Simulation summary

the reaction Ru(EtCp)(dmpd)* → Ru(CH3C(CH)CHC(CH2)CH3)(EtCp)* + H* on Ru(0001) precovered with 5.0 H per nm², 1.59 nm² cell, dmpd: 2,4-dimethylpentadienyl by RPBE//rev-vdW-DF2 (remark: the search may have missed a lower arrangement of the layer; the reactant is unbound in this method, so this means little) -> activation barrier from the adsorbed reactant 1.25 eV
CH3OH* dissociation to CH3O* + H* at the (321) surface of molybdenum by RPBE//rev-vdW-DF2 -> activation barrier from the adsorbed reactant 0.43 eV, energy of the transition state relative to the gas-phase reactant -0.03 eV